Calculations on Fe2RuCo5Ni2 (Cm) with r2SCAN (remark: doubtful: it includes the strain energy of another functional's geometry) yield an energy of mixing from Fe3Co5Ni2 and Ru3Co5Ni2 in the Cm structure of 3.855 meV/atom.